DFT results

single Na adatom on the W(100) surface
functional: r²SCAN+rVV10
remark: this method missed its lab check on barriers; the program warned about an electronic state; the slab's magnetism may be an artefact
E_a for hopping along the second-fastest diffusion direction: 0.128 eV

clean Ir(111), reaction MoCl5 → MoCl4* + Cl* (dissociative adsorption), A = 1.02 nm² per surface cell
functional: transition-state theory on rev-vdW-DF2//r²SCAN+rVV10
remark: r2SCAN+rVV10 missed its lab check on barriers
log10(k/s⁻¹) from the adsorbed state at 100 °C: 10.8
log10(k/s⁻¹) from the adsorbed state at 200 °C: 11.2
log10(k/s⁻¹) from the adsorbed state at 300 °C: 11.5
log10(k/s⁻¹) from the adsorbed state at 400 °C: 11.7